According to r2SCAN+SOC, the (100) surface of Cu1 Te1 Y2 (Cmcm) (t_film = 8.1 Å) has a computed energy gap of 0.0 eV.

At the optB88-vdW level, PtSeO4 (Cmcm) (remark: doubtful: the result may owe much to the strain of another method's geometry) shows a computed energy gap of 0.0 eV.